Computed values

tetragonal YMn2Co2 (#139)
functional: DFT-PBE
largest site-resolved magnetic moment: 2.69 Bohr magnetons
μ<sub>0M</sub>: 0.00 T
absolute spin polarisation at the Fermi level: 0.0 %
E(lowest non-FM order) − E(FM): -124.3 meV per magnetic atom

Rb<sub>2</sub>NiP<sub>2</sub> (No. 63)
functional: DFT-r2SCAN
largest site-resolved magnetic moment: 0.15 Bohr magnetons
μ<sub>0M</sub>: 0.05 T
absolute spin polarisation at the Fermi level: 46 %

NaNiPd2O4 (P42/mmc)
functional: DFT-r2SCAN
largest site-resolved magnetic moment: 0.41 Bohr magnetons
μ<sub>0M</sub>: 0.07 T
absolute spin polarisation at the Fermi level: 3 %
E(lowest non-FM order) − E(FM): 49.5 meV per magnetic atom

Cs<sub>3</sub>NiO<sub>2</sub>(CO<sub>3</sub>) (No. 2)
functional: r²SCAN+U
remark: the magnetic order is undecided
largest site-resolved magnetic moment: 0.81 Bohr magnetons
μ<sub>0M</sub>: 0.05 T
E(lowest non-FM order) − E(FM): 0.0 meV per magnetic atom

CrMoO<sub>4</sub> (No. 109)
functional: r²SCAN+U
largest site-resolved magnetic moment: 2.41 Bohr magnetons
μ<sub>0M</sub>: 0.73 T
E(lowest non-FM order) − E(FM): 18.3 meV per magnetic atom

AgFe2O4 (C2/m)
functional: r²SCAN+U
largest site-resolved magnetic moment: 3.90 Bohr magnetons
μ<sub>0M</sub>: 0.61 T
absolute spin polarisation at the Fermi level: 100 %
E(lowest non-FM order) − E(FM): -43 meV per magnetic atom

Sr<sub>2</sub>Fe<sub>4</sub>Cr<sub>2</sub>O<sub>11</sub> (No. 1)
functional: r²SCAN+U
largest site-resolved magnetic moment: 3.68 Bohr magnetons
μ<sub>0M</sub>: 0.00 T
E(lowest non-FM order) − E(FM): -213 meV per magnetic atom

Ce<sub>5</sub>Fe<sub>2</sub>B<sub>6</sub> (No. 166)
functional: DFT-r2SCAN
largest site-resolved magnetic moment: 1.55 Bohr magnetons
μ<sub>0M</sub>: 0.05 T
absolute spin polarisation at the Fermi level: 3 %